First-principles data

When Mg2ZnO3 (space group P-3m1) is calculated with r²SCAN+D4, the calculated largest spacing between adjacent energy levels near the Fermi level is 3.782 eV and the calculated energy gap between occupied and unoccupied states is 3.782 eV.

We ran DFT-r2SCAN on NaLiCl2(11-20) (space group R-3m) (11.3 Å thick film) and found that its ionization potential (IP) is 6.78 eV.

We ran DFT-PBEsol on Ni3Al4(001) (space group C2/m) (9.1 Å thick film) and found that its average nearest-neighbor distance ⟨d_NN⟩ is 2.374 Å, its vertical distance between the film's topmost and bottommost nuclei is 7.391 Å and its minimum interatomic distance is 2.338 Å.

We ran vdW-DF2 on WMoSe3Te (space group C2/m) and found that its harmonic mean of the directional hole effective masses is 1.147 m_0.

When an ultrathin sheet of SnGePI (space group Pmn21) (number of layers: 1) is calculated with rev-vdW-DF2, the ionization potential (IP) is 5.41 eV.

When an ultrathin sheet of HgPSe3 (space group C2/c) (number of layers: 1) is calculated with HSE06@PBE, the E_vac − E_CBM is 3.97 eV.

When a neutral Sn antisite on the Si site (site 3 of 4) in SnSi4C5 (space group R3m) (30 atoms/cell) is calculated with DFT-PBE, the average displacement of first-nearest-neighbor atoms away from the defect site is 0.209 Å and the displacement d_max of the most displaced host atom is 0.253 Å.

We ran PBE0@PBE on the (11-20) surface of rhombohedral CsGeBr3 (space group R3m) (12.0 Å film) and found that its E_vac − E_CBM is 2.83 eV.

We ran DFT-PBE on a Ga dopant on a Ni site in Fe3CoNi2 (space group Pmmm) (on 1 of 12 sublattice sites) and found that its density of states within about 0.4 eV of the Fermi energy is 0.949 states/eV per atom, its near-E_F spin polarization is -42.74 %, its net spin magnetic moment per cell is 62.02 μ_B and its maximum local spin moment is 2.641 μ_B.

When orthorhombic nickel germanide(010) (space group Pnma) (6.9 Å thick film) is calculated with DFT-PBEsol, the surface energy per unit area is 1.73 J/m2.

Measurements on TiO2 (rutile, P42/mnm) find a mean surface energy of 2.2 J/m² (anhydrous surface). We ran DFT-r2SCAN on the (100) surface of TiO2-II (space group Pbcn) (6.8 Å film) and found that its surface energy per unit area is 1.43 J/m2.

When Pd2TeS3(001) (space group P21) (18.6 Å thick film) is calculated with DFT-PBE (remark: doubtful: the cells may differ in a second way, such as a distortion that only some of them made, so their differences needn't come from the stated change), the average nearest-neighbor distance ⟨d_NN⟩ is 2.334 Å, the vertical distance between the film's topmost and bottommost nuclei is 18.34 Å and the minimum interatomic distance is 2.076 Å.

We ran PBE+D3 on SiGeO4 (space group C2221) (remark: doubtful: it includes the strain energy of another functional's geometry) and found that its mixing energy relative to SiO2 and GeO2 in the P41212 structure is 12.87 meV atom⁻¹.

When a P dopant on a N site (next to 2 Hf and 4 Zr) in HfZr3N4 (space group Cmmm) (12.5% P-doped) is calculated with DFT-PBEsol, the density of states within about 0.4 eV of the Fermi energy is 0.313 states/eV per atom.

When Cd substituting for In (site 1 of 3) in In3GaSe2S2 (space group P3m1) (under -3% of biaxial strain in the (0001) plane, 1 in 12) is calculated with PBE+D3(BJ), the lattice parameter a is 3.768 Å, the lattice constant c is 16.33 Å, the mean distance between the dopant and its 4 nearest neighbours is 2.578 Å and the ΔV/V (per-atom volumes) is -2.004 %.

When HgZnSe2 (space group P3m1) is calculated with DFT-PBEsol, the enthalpy of formation is -0.39 eV per atom.

When CaMg2Sb2(0001) (space group P-3m1) (22.4 Å thick film) is calculated with PET-OMAD-S (machine-learned potential), the surface energy per unit area is 0.57 J/m2.

We ran DFT-PBE on SrMg2Ag (space group P4/mmm) and found that its density of states within about 0.4 eV of the Fermi energy is 0.574 states/eV per atom.

When TiBiFe2O6 (space group R3) is calculated with DFT-PBEsol (remark: not the ground state; doubtful), the density of states within about 0.4 eV of the Fermi energy is 0.469 states/eV per atom and the near-E_F spin polarization is -81.19 %.

When the (101) surface of CuO (space group P42/mmc) (7.6 Å film) is calculated with DFT-PBEsol, the average nearest-neighbor distance ⟨d_NN⟩ is 1.855 Å, the vertical distance between the film's topmost and bottommost nuclei is 6.056 Å and the minimum interatomic distance is 1.819 Å.

When ZnHg3Te4 (space group P-43m) is calculated with SCAN, the calculated electronic band gap is 0.00 eV.

We ran DFT (LDA) on TiNbB2(010) (space group Amm2) (4.9 Å thick film) (remark: doubtful: it includes the strain energy of another functional's geometry) and found that its surface energy per unit area is 4.09 J/m2.

We ran DFT-PBE on a neutral O vacancy (site 1 of 4) in HfSn3O8 (space group Pmmm) (24-atom cell) and found that its calculated largest spacing between adjacent energy levels near the Fermi level is 0.878 eV and its calculated energy gap between occupied and unoccupied states is 0.878 eV.

We ran DFT-HSE06 on M'-lutetium tantalate and found that its calculated electronic band gap is 5.68 eV.